First-principles data

compound, space group, system, functional, remark, result, observed
Y2ZrN3, C2/m, -, r²SCAN, -, net moment 0.00 μB per atom, -
Pd₂Ge, Pnma, -, r²SCAN, -, density 10.46 g/cm³; energy above competing phases -59 meV/atom; cohesive energy 4.54 eV/atom; states at Fermi level 0.21 per eV per atom, "Pd2Ge (Fe2P type, P-62m): density = 10.69 g/cm³ (X-ray density)"
GaAlSb2, P-4m2, -, r2SCAN with independent particles and HSE06's gap, -, spread of the onset of absorption between polarisations 0.04 eV; electronic permittivity by independent particles 11.58; limiting solar efficiency of a film 500 nm thick 24.9 %; absorption coefficient at 589 nm 5.08 per μm, -
Ba2ZnO3, C2/c, -, r2SCAN0, without LO-TO splitting, top optical phonon 638 cm⁻¹, -
MoV₃O₆, R3, "gap: HSE06, wavelength: 589, thickness: 50", r2SCAN+U with independent particles and HSE06's gap, -, spread of the onset of absorption between polarisations 0.27 eV; absorption coefficient at 589 nm 0.90 per μm; limiting solar efficiency of a film 50 nm thick 8.8 %; electronic permittivity by independent particles 5.93, -
Nd3AlGe3, Imm2, -, r²SCAN, -, "phonon-limited resistivity at 300 K along the best direction in r2SCAN, with any correction for spin-orbit coupling 34.46 μΩ cm", -
Mg₃TeSe₂, Cmc2₁, -, r2SCAN+rVV10, -, density 3.51 g/cm³; energy above competing phases 20 meV/atom; cohesive energy 3.53 eV/atom, -
tetradymite (Bi₂Te₂S), -, -, "AMSET without the carriers' screening of phonons (r2SCAN's bands fitted to HSE06's, with spin-orbit coupling)", -, Seebeck coefficient with 10¹⁹ holes per cm³ at 600 K by AMSET 170 μV/K; rate at which polar phonons scatter holes in the pure crystal at 600 K 133.6 per ps, -
4H-SnS2, P63mc, -, r2SCAN+rVV10, -, lattice thermal conductivity in its best direction at 300 K by the Boltzmann equation in r2SCAN 15.90 W/(m K), -
Mg₂Ge₃O₈, P6₃mc, temperature: 300, r²SCAN, -, lattice thermal conductivity in its best direction at 300 K by the Boltzmann equation in r2SCAN 15.51 W/(m K); mean lattice thermal conductivity with one isotope of each element at 300 K by the Boltzmann equation in r2SCAN 13.79 W/(m K); share of the heat-carrying phonons' scattering that is by four-phonon collisions at 300 K by the Boltzmann equation in r2SCAN 2.1 %; free path beyond which half of the heat is carried at 300 K by the Boltzmann equation in r2SCAN 61.5 nm; lattice thermal conductivity along a at 300 K by the Boltzmann equation in r2SCAN 15.51 W/(m K); lattice thermal conductivity along b at 300 K by the Boltzmann equation in r2SCAN 15.51 W/(m K), -
TbPdAs, Pnma, -, "r2SCAN, with independent particles", -, film's extinction coefficient k at 193 nm 1.93; film's refractive index n at 193 nm 2.09; thickness for an optical density of 3 at 193 nm 54 nm, -
3R-InSe, -, -, DD-RSH-CAM with spin-orbit coupling, -, calculated band gap 1.44 eV, "band gap = 1.25 eV (γ, single crystal, 298 K, PL peak energy, exfoliated multilayer flake about 20 nm thick, photoluminescence)"
Fe8Ir, I4/mmm, -, r²SCAN, -, volume 12.1 Å³ per atom, -
perovskite-type Rh₃ScB, -, -, r²SCAN, -, "resistivity at 300 K of a square wire 8 nm wide in r2SCAN, with any correction for spin-orbit coupling 45.4 μΩ cm; Drude lifetime of the electrons at 300 K in r2SCAN, with any correction for spin-orbit coupling 12.7 fs; phonon-limited resistivity at 77 K by Ziman's formula in r2SCAN, with any correction for spin-orbit coupling 4.53 μΩ cm; plasma energy in r2SCAN, with any correction for spin-orbit coupling 3.72 eV; rise of the phonon-limited resistivity with temperature at 300 K in r2SCAN, with any correction for spin-orbit coupling 0.365 % per K; ratio of the highest to the lowest resistivity by direction in r2SCAN, with any correction for spin-orbit coupling 1.00", -
TiGe₄O₁₀(112), P1̄, -, r²SCAN, -, ionization potential 8.01 eV, -
Ti₂ZrSb, Cmcm, -, G0W0@r2SCAN, -, lifetime of electrons at 2 eV by G0W0 5.3 fs; inelastic mean free path of electrons at 2 eV by G0W0 0.9 nm; inelastic mean free path of electrons at 5 eV by G0W0 0.3 nm; lifetime of holes at 2 eV by G0W0 3.8 fs; inelastic mean free path of holes at 2 eV by G0W0 0.7 nm, -
PbTl₂O₄, Pnma, -, "Meep, on r2SCAN with the gap of HSE06", -, wire-grid extinction ratio at 193 nm 32.6 dB; wire-grid transmittance at 193 nm 27 %, -
GaZn₂CuS₄(110), I4̄2m, -, r2SCAN+rVV10, -, surface energy 0.71 J/m², -
LiGd2RuO6, P21/c, -, r²SCAN, without scattering by spins, lattice thermal conductivity along a at 300 K by the Boltzmann equation in r2SCAN 3.38 W/(m K); lattice thermal conductivity along b at 300 K by the Boltzmann equation in r2SCAN 3.44 W/(m K); lattice thermal conductivity along c at 300 K by the Boltzmann equation in r2SCAN 3.52 W/(m K); mean lattice thermal conductivity with one isotope of each element at 300 K by the Boltzmann equation in r2SCAN 3.52 W/(m K); lattice thermal conductivity in its best direction at 300 K by the Boltzmann equation in r2SCAN 3.71 W/(m K), -
Mn3(BO3)2, Pnnm, -, r2SCAN+U, the magnetic order is undecided, net moment 0.00 μB per atom, -
Ta₆O(131̄), C2/m, -, r²SCAN, -, surface energy 2.18 J/m², -
GaCo₄Mn₂Ge, R3̄m, -, r²SCAN, -, energy of formation -0.26 eV per atom, -
Sn₃Mg₂O₈, P4₃32, -, G0W0 with spin-orbit coupling, -, calculated band gap 5.01 eV, -
MnHfGe, P6̄2m, -, r²SCAN, -, calculated band gap 0.00 eV, -
Pb₃Mg, P6̄m2, -, r²SCAN, -, energy of formation -0.01 eV per atom, -
MgZrB₂O₆, R3̄, -, r²SCAN, -, net moment 0.00 μB per atom, -
Ca2PCl, R-3m, -, Boltzmann equation in r2SCAN+rVV10, -, "share of the lattice thermal conductivity that is tunnelling between modes at 300 K by the Boltzmann equation in r2SCAN 4.38 %; ratio of the lattice thermal conductivity in r2SCAN with dispersion forces at 300 K in the best direction to that in the worst 1.61; lattice thermal conductivity in r2SCAN with dispersion forces at 300 K in the worst direction 2.00 W/(m K); mean width of the phonons, as a share of their frequency, in r2SCAN with dispersion forces at 300 K 2.8 %; mean lattice thermal conductivity at 300 K by the Boltzmann equation in r2SCAN 2.81 W/(m K)", -
ZnCu₂SiSe₂S₂(100), C2, -, r²SCAN, may be polar, surface energy 1.13 J/m², -
FeSbO₄, I4₁md, temperature: 300, Boltzmann equation in r2SCAN+U, without scattering by spins, mean lattice thermal conductivity in r2SCAN+U at 300 K 22.4 W/(m K); lattice thermal conductivity in its worst direction at 300 K by the Boltzmann equation in r2SCAN+U 21.42 W/(m K); ratio of the best direction's lattice thermal conductivity to the worst's at 300 K by the Boltzmann equation in r2SCAN+U 1.13, -
HgCu₂SiTe₃S, Cm, "temperature: 300, mass of: S, mass: 127.6", "Boltzmann equation in r2SCAN, with S's mass set to 127.6", -, "share of the lattice thermal conductivity that is tunnelling between modes at 300 K by the Boltzmann equation in r2SCAN, with one element's mass changed 10.59 %; share of the heat-carrying phonons' scattering that is by four-phonon collisions at 300 K by the Boltzmann equation in r2SCAN, with one element's mass changed 27.3 %; free path beyond which half of the heat is carried at 300 K by the Boltzmann equation in r2SCAN, with one element's mass changed 16.7 nm; lattice thermal conductivity along a at 300 K by the Boltzmann equation in r2SCAN, with one element's mass changed 0.97 W/(m K); lattice thermal conductivity along b at 300 K by the Boltzmann equation in r2SCAN, with one element's mass changed 1.04 W/(m K); lattice thermal conductivity along c at 300 K by the Boltzmann equation in r2SCAN, with one element's mass changed 0.93 W/(m K)", -
S₂N₂, P2₁/c, -, BSE on r2SCAN, -, linear dichroism of the N K edge 7.86 Mb; depth of the N K edge's first peak under the conduction band by the Bethe-Salpeter equation 2.9 eV, -
NdFe3(BO3)4, R32, temperature: 300, "Boltzmann equation in PET-OMat, on a structure that the potential relaxed and DFT didn't", -, "mean width of the phonons, as a share of their frequency, at 300 K by the Boltzmann equation in a learned potential 2.21 %; share of the lattice thermal conductivity that is tunnelling between modes at 300 K by the Boltzmann equation in a learned potential 13.33 %; share of the heat-carrying phonons' scattering that is by four-phonon collisions at 300 K by the Boltzmann equation in a learned potential 9.4 %; free path beyond which half of the heat is carried at 300 K by the Boltzmann equation in a learned potential 9.8 nm", -